DFT results

Crystal & Symmetry & Method & Remark & ΔE_mix vs. Pm-3n W3Sn and Pm-3n Ta3Sn [meV/atom] \\
\hline
orthorhombic TaW2Sn & Ama2, orthorhombic & vdW-DF-cx & doubtful: it includes the strain energy of another functional's geometry & -74.34 \\